Simulation summary

HSE06 (CP2K, on relaxed structures) gives Si migration along O-Si⁴⁺-O at the Si(111)/SiO<sub>2</sub> interface (model A, around site 12, Si-O-Si angles 133° and 130°) an E<sub>f</sub> (relative to the atom in c-Si) of 4.72 eV and a diffusion barrier of 0.0888 eV. PET-MAD (a learned potential) gives P hopping along Si¹⁺-O-Si⁴⁺ at a Si(110)/SiO2 interface, model A (across 34: Si-O-Si 164°) at +0.7% strain an E<sub>f</sub> (relative to the atom in c-Si) of 2.74 eV and a net energy change on hopping of 0.867 eV. PET-MAD (a learned potential) predicts that O-to-O hopping of Ge around Si⁴⁺ in model A of the Si(110)–SiO<sub>2</sub> interface (site 4, Si–O–Si = 128° and 177°) has an E<sub>f</sub> (relative to the atom in c-Si) of 4.06 eV and a net energy change on hopping of 0.0615 eV.